Computed values

Calculations on Nb3O (R-3c) with DFT (r2SCAN) yield an unscreened intraband plasma energy of 3.45 eV, a minimum unscreened ħω_p over polarizations of 2.98 eV, a lowest-energy plasmon of 20.27 eV, a solar absorptance of an opaque sample of 40 %, a fraction of daylight transmitted by a 10-nm-thick film of 18 % and a width of the hyperbolic region of 0.00 eV.
Calculations on Sr₂Pd₆As (C2/m, no. 12) with DFT (r2SCAN) yield a bulk modulus K of 101 GPa.
With DFT (r2SCAN), we obtain for AlAs3O9 (Cc) an electron effective mass along b of 0.51 mₑ, a me* along [101̄] of 0.54 mₑ and an electron effective mass at 21° from the normal to the ab plane of 0.58 mₑ.
With r2SCAN shifted to the HSE06 gap, we obtain for Na3Cr2H9 (P-3m1) a static index of refraction (electronic only) of 1.81, a high-frequency relative permittivity of 3.29, a refractive index n (λ = 589 nm) of 1.86, a long-wavelength birefringence of 0.022, a birefringence (λ = 589 nm) of 0.026 and an Abbe coefficient of 25.